Simulation summary

When the (11-20) surface of alpha-LiGaO2 (space group R-3m) is calculated with r²SCAN, the r2SCAN molecular adsorption energy of H2 is -0.17 eV.
We ran r²SCAN on the (0 0 1) face of BaTi4O9 (space group Pmmn) and found that its r2SCAN molecular adsorption energy of H2 is -0.09 eV.
When the (0001) face of Pb5Nb3O12F (space group P63/m) is calculated with r²SCAN, the r2SCAN molecular adsorption energy of H2 is -0.06 eV.
When the (10-1) surface of Hf2NiP (space group P21/m) is calculated with r²SCAN, the r2SCAN molecular adsorption energy of H2 is -0.56 eV.